| Compound | Case | Functional | Remark | Result |
|---|---|---|---|---|
| In on Si's site with added H near the interface of pseudomorphic Si0.75Ge0.25 on Si(001) | 3.4 Å into the Si from interface 1 | DFT-r2SCAN | one site in one model; the passivant doesn't stay bonded at the defect; not checked against measurements | binding energy (positive if bound) relative to a free H atom (charge -1 before and after) 0.49 eV |
| N substituting for O, with H added, near the a-SiO₂/a-InGaZnO₄ interface | d_int = 6.5 Å (in a-InGaZnO₄, from interface #1) | HISS | one site in one model; not checked against measurements | binding energy (positive if bound) relative to a free H atom (charge 0 before and after) 4.41 eV; binding energy (positive if bound) relative to a free H atom (Fermi level at the CBM of amorphous InGaZnO4) 3.31 eV |
| near-interface V_O–H defect in the m-HfO₂(001)/a-SiO₂ stack | 0.5 Å inside the m-HfO₂ layer, measured from interface 2 | DFT-r2SCAN | one site in one model; includes a wider rearrangement of the stack; the passivant doesn't stay bonded at the defect; its depth differs with its charge; not checked against measurements | binding energy (positive if bound) relative to a free H atom (charge +2 before and after) 2.22 eV; binding energy (positive if bound) relative to a free H atom (Fermi level at the VBM of monoclinic HfO2) 4.63 eV |
| O on N's site with added H near the interface of Si3N4 on the polar faces of Al0.25Ga0.75N | in the Al₀.₂₅Ga₀.₇₅N layer, 4.1 Å from its metal-polar (0001) boundary with Si₃N₄ (interface 1) | DFT-HSE06 | one site in one model; the passivant doesn't stay bonded at the defect; its depth differs with its charge; not checked against measurements | binding energy (positive if bound) relative to a free H atom (Fermi level at the VBM of Al0.25Ga0.75N) 2.79 eV; binding energy (positive if bound) relative to a free H atom (Fermi level at mid-gap of Al0.25Ga0.75N) 0.93 eV |
| Zn on In's site with added H near the interface of amorphous Al2O3 on bixbyite In2O3(001) | 3.9 Å into the bixbyite In2O3 from interface 1 | DFT-HSE06 | one site in one model; its depth differs with its charge; not checked against measurements | binding energy (positive if bound) relative to a free H atom (charge 0 before and after) 4.95 eV; binding energy (positive if bound) relative to a free H atom (Fermi level at mid-gap of bixbyite In2O3) 4.51 eV; binding energy (positive if bound) relative to a free H atom (Fermi level at the CBM of bixbyite In2O3) 3.21 eV |
| N vacancy with added H near the Si₃N₄/Si(001) interface | d_int = 2.1 Å (in a-Si₃N₄, from interface #1) | DFT-r2SCAN | one site in one model; a lower state of another sort isn't counted; includes a wider rearrangement of the stack; the defect moves or rebonds away from this site; not checked against measurements | binding energy (positive if bound) relative to a free H atom (Fermi level at the VBM of Si) 4.76 eV |
| an O vacancy with added H near the interface of SiO2 on the polar faces of GaN | 1.2 Å into the amorphous SiO2 from interface 1, the Ga face, (0001), of GaN against SiO2 | HISS | one site in one model; the passivant doesn't stay bonded at the defect; includes a wider rearrangement of the stack; not checked against measurements | binding energy (positive if bound) relative to a free H atom (Fermi level at the VBM of GaN) 4.56 eV; binding energy (positive if bound) relative to a free H atom (Fermi level at mid-gap of GaN) 2.54 eV |
| a Si dangling bond (backed by three O) with added H near the interface of SiO2 on Si(001) under 1.5% biaxial compression | 3.3 Å into the amorphous SiO2 from interface 2 | DFT-HSE06 | one site in one model; a lower structure may be missing; this method missed its lab check | binding energy (positive if bound) relative to a free H atom (charge 0 before and after) 4.23 eV; binding energy (positive if bound) relative to a free H atom (Fermi level at the VBM of Si) 4.23 eV; binding energy (positive if bound) relative to a free H atom (Fermi level at mid-gap of Si) 4.23 eV; binding energy (positive if bound) relative to a free H atom (Fermi level at the CBM of Si) 4.23 eV |
| V_O with added H near the a-La₂O₃/a-SiO₂ interface | d_int = 0.3 Å (in a-SiO₂, from interface #1) | HISS | one site in one model; the passivant doesn't stay bonded at the defect; includes a wider rearrangement of the stack; an unsure charge correction; its depth differs with its charge; not checked against measurements | binding energy (positive if bound) relative to a free H atom (Fermi level at the VBM of amorphous La2O3) 4.96 eV |
| O dangling bond (backed by one Si) with added H near the interface of SiO2 on 3C-SiC(001) | d_int = 3.6 Å (in a-SiO₂, from interface #1) | DFT-HSE06 | one site in one model; its depth differs with its charge; a lower structure may be missing; this method missed its lab check | binding energy (positive if bound) relative to a free H atom (Fermi level at the CBM of 3C-SiC) 4.60 eV |
| N occupying a lattice site of Si with additional H near the interface between a film of Si₂N₂O and its Si(001) substrate | Si side of interface 1, d = 3.9 Å | HISS | one site in one model; an unsure charge correction; not checked against measurements | binding energy (positive if bound) relative to a free H atom (charge +1 before and after) 5.60 eV; binding energy (positive if bound) relative to a free H atom (Fermi level at the VBM of Si) 5.52 eV; binding energy (positive if bound) relative to a free H atom (Fermi level at mid-gap of Si) 4.58 eV |
| an In dangling bond (backed by two P and one O) with added H near the interface of Al2O3 on In-terminated InP(001) | 0.3 Å into the InP from interface 2, the lower cation-terminated (001) face of InP against Al2O3 | DFT-HSE06 | one site in one model; a lower structure may be missing; a form with H as a separate proton is probably lower; not checked against measurements | binding energy (positive if bound) relative to a free H atom (charge 0 before and after) 2.66 eV |
| Si dangling bond (backed by three Si) with added H near the interface of HfO2/SiO2 on Si(001) | distance from interface 1 0.6 Å, within Si, upper (001) face adjoining SiO₂ | HISS | one site in one model; a lower structure may be missing; the same calculation in HSE06 missed its lab check | binding energy (positive if bound) relative to a free H atom (charge 0 before and after) 3.50 eV; binding energy (positive if bound) relative to a free H atom (Fermi level at the VBM of Si) 3.44 eV; binding energy (positive if bound) relative to a free H atom (Fermi level at mid-gap of Si) 3.50 eV; binding energy (positive if bound) relative to a free H atom (Fermi level at the CBM of Si) 3.25 eV |
| •N≡Ga3 dangling bond with an added H, near the interface of Si₃N₄ on polar-face GaN | at a depth of 1.0 Å in GaN, measured from interface 2 between its N face (0001̄) and Si₃N₄ | DFT-r2SCAN | one site in one model; the defect moves or rebonds away from this site; a lower structure may be missing; not checked against measurements | binding energy (positive if bound) relative to a free H atom (Fermi level at mid-gap of GaN) 3.36 eV; binding energy (positive if bound) relative to a free H atom (Fermi level at the CBM of GaN) 2.18 eV |
| an O vacancy with added H near the interface of orthorhombic Hf0.5Zr0.5O2(100) on amorphous Al2O3 | 0.7 Å into the amorphous Al2O3 from interface 1 | DFT-r2SCAN | one site in one model; not checked against measurements | binding energy (positive if bound) relative to a free H atom (charge +1 before and after) 3.81 eV; binding energy (positive if bound) relative to a free H atom (Fermi level at the CBM of orthorhombic Hf0.5Zr0.5O2) 3.40 eV |
| O dangling bond (backed by one Si) with added H near the interface of amorphous SiO2 on monolayer MoS2 | d_int = 0.7 Å (in a-SiO₂, from interface #2) | HSE06+D3(BJ) | one site in one model; includes a wider rearrangement of the stack; the defect moves or rebonds away from this site; a lower structure may be missing; this method missed its lab check | binding energy (positive if bound) relative to a free H atom (charge 0 before and after) 5.24 eV; binding energy (positive if bound) relative to a free H atom (Fermi level at the VBM of monolayer MoS2) 4.03 eV |
| P occupying a lattice site of Si with additional H near the interface between a film of HfO₂ and its Si(001) substrate | distance from interface 1 0.4 Å, within Si, upper (001) face adjoining HfO₂ | DFT-r2SCAN | one site in one model; not checked against measurements | binding energy (positive if bound) relative to a free H atom (charge 0 before and after) 3.07 eV |
| Si on Ga's site with added H near the interface of Al2O3 on GaN(0001) | at a depth of 6.1 Å in GaN, measured from interface 1 between its Ga face (0001) and Al₂O₃ | HISS | one site in one model; the passivant doesn't stay bonded at the defect; not checked against measurements | binding energy (positive if bound) relative to a free H atom (charge +1 before and after) -0.76 eV; binding energy (positive if bound) relative to a free H atom (Fermi level at the VBM of GaN) 3.12 eV; binding energy (positive if bound) relative to a free H atom (Fermi level at mid-gap of GaN) 1.09 eV |
| C substituting for O, with H added, near the a-HfO₂/a-InGa₃Zn₂O₈ interface | d_int = 0.1 Å (in a-HfO₂, from interface #1) | DFT-r2SCAN | one site in one model; includes a wider rearrangement of the stack; its depth differs with its charge; not checked against measurements | binding energy (positive if bound) relative to a free H atom (charge +4 before and after) 1.93 eV; binding energy (positive if bound) relative to a free H atom (charge +2 before and after) 2.56 eV; binding energy (positive if bound) relative to a free H atom (charge +1 before and after) 3.62 eV |
| O dangling bond (backed by one Ge) with added H near the interface of GeO2 on Ge(111) | d_int = 5.3 Å (in a-GeO₂, from interface #2) | HISS | one site in one model; a lower structure may be missing; not checked against measurements | binding energy (positive if bound) relative to a free H atom (charge 0 before and after) 5.45 eV; binding energy (positive if bound) relative to a free H atom (Fermi level at the VBM of Ge) 5.20 eV; binding energy (positive if bound) relative to a free H atom (Fermi level at mid-gap of Ge) 4.73 eV; binding energy (positive if bound) relative to a free H atom (Fermi level at the CBM of Ge) 4.27 eV |